formula & symmetry & method & theoretical smallest direct gap [eV] \\
\hline
Ag2Cl6InNa & No. 146 & hybrid DFT (HSE06) & 3.509 \\